formula	symmetry	system	functional	work function [eV]
tantalum vanadium boride (TaVB3)	No. 63	(1 3 1) face	DFT (r2SCAN)	4.56
iron germanide (Fe13Ge2)	No. 12	(6 0 -1) face	DFT (r2SCAN)	4.70